{"formula": "hydroxylated monoclinic HfO2(-111) surface (2.3 terminal OH/nm², 2.3 bridging OH/nm²)", "case": "surface Hf atom (bonded to 6 O, and to Cl of the adsorbate; 1.6 Å below the adsorbate-free surface's top heavy atom; one of 2 alike) beside reacted SOCl2 (split into ClOS (on Hf and O) and Cl (on Hf)), θ = 0.76 nm⁻²", "xc": "PBEsol ΔSCF on r²SCAN+rVV10 geometries", "remark": "its lab check passed, but had no case like this; other products may be lower; less sure for a transition metal in a compound", "ΔEB(Hf 4f7/2) relative to the substrate line [eV]": 0.18}